crystal & symmetry & system & method & remark & result \\
\hline
CaMgTe$_{2}$ & P3m1 & (0001) in-plane biaxial strain of +3.6% & GLLB-SC & - & calculated energy band gap 3.91 eV \\
AgAu$_{3}$BiIn & P$\bar{6}$m2 & - & PET-OMat-S (machine-learned potential) & - & formation enthalpy 0.03 eV per atom \\
Sn2PtS2Se4 & P3m1 & - & rev-vdW-DF2 & - & formation enthalpy -0.38 eV per atom \\
ordered HgS$_{0.625}$Se$_{0.375}$ & P3m1 & ε_[0001] = +0.8%, uniaxial & PBEsol & - & calculated energy band gap 0.00 eV \\
HfZrSi2O8 & C222 & on the lattice of HfZrTi2O8 & PBE & doubtful & effective mass of electrons 1.28 m_0 \\
WS3 & I4/mcm & at 3 GPa & LDA & - & near-Fermi-level density of states (DOS, window half-width ≈ 0.4 eV) 0.262 states/eV per atom \\
Pb$_{11}$Si & P1 & - & PET-OMat-S (machine-learned potential) & without LO-TO splitting & highest-frequency Γ mode without LO–TO splitting 110 cm^-1 \\
AsCaClMg & Pmm2 & - & PBEsol & - & formation enthalpy -1.27 eV per atom \\